Compound & Case & Theory & Remark & Smallest bonded Si–H distance [Å] & Distance from Si to its farthest bonded H neighbor [Å] & Si(adsorbate)-O(surface) bond distance [Å] & Si(adsorbate)-Cu(surface) bond distance [Å] & Height h above the top non-H atom of the adsorbate-free slab [Å] \\
\hline
bare Cu2O(111) & Si atom (in SiH3; bonded to 3 H, and to O and Cu of the surface) of reacted SiH4 (split into SiH3 (on Cu and O) and H (on Cu)), coverage 0.81 per nm² & r2SCAN+rVV10 & another termination may be more stable; the surface is metastable, as it has a lower form; includes a rearrangement of the slab; other products may be lower & 1.48 & 1.60 & 1.63 & 2.52 & 1.4 \\